crystal  space group  case  theory  calculated band gap E$_g$ [eV]
TiPtS$_3$Se  P3m1  (0001)-plane biaxial strain: -1.6%  MS0  0.2
LiSi$_2$P$_3$  Imm2  sheared by +2.25% between the [001] and [100] axes  SOGGA11-X  2.6
Cu$_2$SiO$_4$  I$\bar{4}$2d  (001)-plane biaxial strain: +0.8%  MS-B86bl  0.0
Zn$_2$HfO$_4$  Fd$\bar{3}$m  -  r²SCAN  3.3
Ag$_2$InBS$_4$  I$\bar{4}$  -  TPSSh  1.9
Ag$_2$TlBSe$_4$  I$\bar{4}$  -  GGA-PBEsol  0.0
WCu  Pmmn  -  HSE  0.0
Mg$_3$Pt$_3$Ge  R$\bar{3}$m  -  mBEEF  0.0
Hg$_2$IrCu$_3$  R$\bar{3}$m  -  LDA  0.0
Zn$_2$Sb$_2$O$_7$  C2/m  -  r²SCAN  2.2
Sc$_2$NbVO$_7$  Cm  -  HSE  3.0
Zn$_3$SnTe$_4$  I$\bar{4}$2m  -  PBEsol0  1.3